Computed values

clean m-HfO2(001), surface Hf atom (bonded to 4 O, and to 2 C of the adsorbate; 0.8 Å below the adsorbate-free surface's top heavy atom) beside intact adsorbed RuCp2, surface coverage 0.95 nm⁻² by HSE06 ΔSCF on r2SCAN+rVV10 geometries (remark: its lab check passed, but had no case like this; the surface is metastable, as it has a lower form; a bond of the surface opens; less sure, as electrons probably drifted into a level that the hole pulls down; less sure for a transition metal in a compound) → Hf 4f7/2 binding energy shift relative to the substrate peak 0.16 eV